Calculated properties

formula	space group	system	theory	calculated direct band gap [eV]
CIN	P4/nmm	-	r²SCAN+D3(BJ)	4.698
W2SSe2Te	P3m1	+1.6% biaxial strain in the (0001) plane	DFT (LDA)	0.696
Rb2PdF3Cl	Amm2	-	DD-r²SCANH	6.177
Mg2SnSiN4	I-42m	-	vdW-DF2	2.046